{"compound": "WSeTe", "space_group": "No. 187", "system": "neutral antisite selenium on the tellurium sublattice, 24-atom cell, from the pure elements", "method": "rev-vdW-DF2", "E_f [eV]": -0.82}
{"compound": "PtNiAl3", "space_group": "No. 8", "system": "neutral missing platinum atom, under -0.5% of biaxial strain in the (11-20) plane, 30-atom cell, from the pure elements", "method": "PET-MAD-S 1.6 (machine-learned potential)", "E_f [eV]": 3.15}
{"compound": "Ca3Ag3AsP2", "space_group": "No. 143", "system": "neutral missing calcium atom, 27-atom cell, from the pure elements", "method": "MACE-MPA-0 (machine-learned potential)", "E_f [eV]": 2.94}
{"compound": "ScGa2AlN4", "space_group": "P-42m", "system": "neutral Sc-on-Al antisite, 32-atom cell, from the pure elements", "method": "PBEsol", "E_f [eV]": -0.23}